[evGW0@r2SCAN] Al2S3 in No. 109: calculated band gap = 5.18 eV [observed: Al2S3 (P61): band gap 4.1 eV]
[HSE06 hybrid DFT] Y2Pt6Si in C2/m: calculated band gap = 0.00 eV
[HSE06 hybrid DFT] CaLaCuTe3 in P21/m, (001) surface, 9.6 Å film: calculated band gap = 1.53 eV
[HSE06 hybrid DFT] ZrTi4Ir (010) in No. 12, 6.7-Å-thick slab: calculated band gap = 0.00 eV